First-principles data

We ran DFT (PBEsol) on ordered Ba0.5Sr0.5TiO3 in Imm2, No. 44 (uniaxial [100] strain of +1.2%) and found that its energy relative to the unstrained cell is 1.257 meV/atom and its uniaxial stress, positive in tension is 2.843 GPa.